Crystal & Space group & System & Functional & Result \\
\hline
TiRh4Zn2Ge & P4/mmm, #123 & P4/mmm configuration, 33% heteroatomic pairs & PBEsol & volume 13.4 Å³ per atom \\
GaCuSO & R3m, #160 & - & MACE-MPA-0 (machine-learned potential) & elastic constant C11 -9.22 GPa; elastic constant C12 145.6 GPa; elastic constant C13 53.30 GPa; elastic constant C33 312.1 GPa; elastic constant C44 2.09 GPa \\
Hf3Zr3CoSb2 & P-62m, #189 & - & rSCAN & density of states within about 0.2 eV of the Fermi level 0.715 states/eV per atom \\
CO2 & P4_2/mnm, #136 & - & HSE06+D3 & theoretical band gap 8.33 eV \\
Re3S4Se2 & P3m1, #156 & - & rev-vdW-DF2 & volume 18.7 Å³ per atom \\
Be4Zn2Se5Te & P3m1, #156 & -0.5% equibiaxial strain in (0001) & evGW0@r²SCAN & theoretical band gap 3.42 eV \\
Al2TeSe & P-3m1, #164 & - & GW (G0W0@r²SCAN) & theoretical smallest direct gap 2.660 eV \\
Hf2Nb3MoN6 & Amm2, #38 & (001) plane strained biaxially by -3%, remaining dimensions unchanged & PBEsol & density of states within about 0.4 eV of the Fermi level 0.345 states/eV per atom; energy relative to the unstrained cell 49.55 meV/atom; mean in-plane stress, positive in tension -26.51 GPa \\
CrAuSe4 & P2/m & spins 120° spiral & LDA & net moment 0.00 μB per atom \\
NiMn2NbO6 & P1, #1 & - & PBEsol+DMFT & theoretical band gap 2.02 eV \\
Ag5Se2Cl & C2/m, #12 & +1.6% equibiaxial strain in (001) & r2SCAN & theoretical smallest direct gap 1.773 eV \\
PtAgCu2 & Pmm2, #25 & - & SevenNet-0 (machine-learned potential) & lowest optical phonon at the zone centre (negative if imaginary) 49.72 cm⁻¹ \\
BeZnSnGeP4 & Ama2 & - & HSE06 & density 4.054 g/cm³; mean distance to the nearest neighbour 2.292 Å; lattice constant a 7.639 Å; lattice constant b 7.651 Å; lattice constant c 10.92 Å \\
NbMoN2 & Pmma, #51 & - & MACE-MPA-0 (machine-learned potential) & shear modulus (Hill average) 160.3 GPa; Young's modulus (Hill average) 421.3 GPa; Poisson's ratio (Hill average) 0.314; longitudinal speed of sound in a polycrystal 8.304 km/s; transverse speed of sound in a polycrystal 4.325 km/s; elastic Debye temperature 657.9 K \\
wurtzite MgSe & P63mc & -2.25% uniaxial strain along [11-20] & TASK & mean electron mass 0.26 electron masses \\
Al6Si5 & R-3c & - & HSE06 & volume 19.1 Å³ per atom \\